DFT results

* intermetallic SrHfNi2Bi2 [R3m]: PBEsol density of states N(E) averaged over approximately E_F ± 0.4 eV 0.239 states/eV per atom
* intermetallic TiAl2 [I4_1/amd], Si substitutional on Al (Si_Al) (next to 6 Al and 6 Ti), 1 in every 16 substituted: PBEsol density of states N(E) averaged over approximately E_F ± 0.4 eV 0.451 states/eV per atom
* C15 Al2Sc: r2SCAN+D3(BJ) density of states N(E) averaged over approximately E_F ± 0.4 eV 0.502 states/eV per atom
* rock-salt AlAs [Fm-3m], neutral As vacancy, 54-atom cell: r2SCAN (remark: doubtful) density of states N(E) averaged over approximately E_F ± 0.4 eV 0.242 states/eV per atom
* molybdenum tungsten silicide (MoWSi4) [P4/nmm]: PBE (remark: doubtful) density of states N(E) averaged over approximately E_F ± 0.4 eV 0.124 states/eV per atom
* Ni2PtRuZr2Si4 [C222]: r2SCAN density of states N(E) averaged over approximately E_F ± 0.4 eV 0.480 states/eV per atom, highest Γ-point phonon frequency of the simulation cell 525.6 cm-1, mixing enthalpy with respect to I-4m2 ZrRuNiSi2 and I-4m2 ZrPtNiSi2 -8.539 meV atom⁻¹
* molybdenum chromium boride (MoCr3B4) [Amm2], W substitutional on Cr (W_Cr) (site 2 of 2), doped with 11.1% tungsten: PBE density of states N(E) averaged over approximately E_F ± 0.4 eV 0.621 states/eV per atom
* BaCuZnAs2 [I-4m2], Ni substituting for Zn, 20% Ni: LDA density of states N(E) averaged over approximately E_F ± 0.4 eV 0.414 states/eV per atom
* hafnium(IV) telluride [P-3m1], neutral Hf monovacancy (V_Hf), 27-atom simulation cell: PBE+D3(BJ) density of states N(E) averaged over approximately E_F ± 0.4 eV 0.388 states/eV per atom
* hexagonal dipalladium silicide, Ga substitutional on Si (Ga_Si) (site 2 of 2), doped with 16.7% gallium: LAK density of states N(E) averaged over approximately E_F ± 0.4 eV 0.275 states/eV per atom
* tetragonal LaC2 [I4/mmm], S substituting for C, 1 in 16: r2SCAN density of states N(E) averaged over approximately E_F ± 0.4 eV 0.308 states/eV per atom
* intermetallic NbRu2Al [Fm-3m], Ti substitutional on Nb (Ti_Nb), 1 in every 8 substituted: PBEsol (remark: doubtful) density of states N(E) averaged over approximately E_F ± 0.4 eV 0.186 states/eV per atom
* NbMo3C2N2 [P3m1], under +1.2% of biaxial strain in the (0001) plane: LDA density of states N(E) averaged over approximately E_F ± 0.4 eV 0.311 states/eV per atom
* A15 AuNb3: AM05 density of states N(E) averaged over approximately E_F ± 0.4 eV 1.151 states/eV per atom
* AlB2-type HfB2 [P6/mmm], Pb substituting for Hf, 25% Pb: LDA density of states N(E) averaged over approximately E_F ± 0.4 eV 0.152 states/eV per atom
* face-centered cubic lanthanum metal, neutral vacancy (V_La), 36-atom simulation cell: r2SCAN density of states N(E) averaged over approximately E_F ± 0.4 eV 1.579 states/eV per atom
* Pd2Pt2GeSi [Pmmm], neutral Pt monovacancy (V_Pt), 24-atom simulation cell: r2SCAN density of states N(E) averaged over approximately E_F ± 0.4 eV 0.327 states/eV per atom
* Pb2SnCGe2 [P3m1], neutral Ge on the Sn site (Ge_Sn), 24-atom simulation cell: PBE density of states N(E) averaged over approximately E_F ± 0.4 eV 0.244 states/eV per atom
* Ge9Sn [R3m], neutral Ge monovacancy (V_Ge) (site 4 of 9), 30-atom simulation cell: PW91 density of states N(E) averaged over approximately E_F ± 0.4 eV 0.236 states/eV per atom
* intermetallic FeAu7 [I4/mmm]: PBEsol density of states N(E) averaged over approximately E_F ± 0.4 eV 0.714 states/eV per atom, maximum local spin moment 3.108 μB
* zirconium molybdenum telluride (ZrMo3Te8) [Pm]: rVV10 density of states N(E) averaged over approximately E_F ± 0.4 eV 0.529 states/eV per atom
* Hf5N5O2 [C2/m]: r2SCAN density of states N(E) averaged over approximately E_F ± 0.4 eV 0.097 states/eV per atom
* VPtNi [Imm2]: LDA density of states N(E) averaged over approximately E_F ± 0.4 eV 0.868 states/eV per atom
* intermetallic Cd3In [Pm-3m]: r2SCAN+D3(BJ)-ATM density of states N(E) averaged over approximately E_F ± 0.4 eV 0.316 states/eV per atom
* Nb3As [Pm-3n]: r2SCAN density of states N(E) averaged over approximately E_F ± 0.4 eV 0.649 states/eV per atom
* NbWS3Te [P3m1], Se substituting for S (site 1 of 3), 1 in 12: PBEsol (remark: doubtful) density of states N(E) averaged over approximately E_F ± 0.4 eV 0.499 states/eV per atom
* TaWS4, sheet: PBE density of states N(E) averaged over approximately E_F ± 0.4 eV 0.403 states/eV per atom
* Pt8Ge3Si5 [Pm]: MS2 density of states N(E) averaged over approximately E_F ± 0.4 eV 0.267 states/eV per atom
* rhodium silicide (Rh3Si2) [P-3m1], neutral Si on the Rh site (Si_Rh) (11-fold site), 30-atom simulation cell: PBEsol density of states N(E) averaged over approximately E_F ± 0.4 eV 0.293 states/eV per atom
* titanium chromium carbide (TiCrC2) [R-3m], Hf substitutional on Ti (Hf_Ti), 1 in every 7 substituted: r2SCAN (remark: doubtful: the cells may be in different spin or electronic states, so their differences needn't come from the stated change) density of states N(E) averaged over approximately E_F ± 0.4 eV 0.436 states/eV per atom
* Ba2YTi3O8 [P4/mmm], neutral Ti vacancy (5-fold site), 28-atom cell: PBEsol density of states N(E) averaged over approximately E_F ± 0.4 eV 0.273 states/eV per atom
* hcp indium metal, Cd substitutional (Cd_In), doped with 6.25% cadmium: WC density of states N(E) averaged over approximately E_F ± 0.4 eV 0.440 states/eV per atom